formula, system, theory, remark, ²⁹Si principal hyperfine coupling constant (smallest in magnitude) [MHz], median-magnitude eigenvalue of A(²⁹Si) [MHz], largest-magnitude principal value of the ²⁹Si hyperfine tensor [MHz]
Si, "boron–carbon complex (B_Si–C_i), charge 0, spin 1/2, about C2v symmetry, nucleus: Si with 4 Si at 2.35 to 2.36 Å, 5.41 Å from the atom with the most spin, mean of 4 alike", DFT-HSE06, the isotropic part lacks core polarization, -9.71, -9.95, -12.9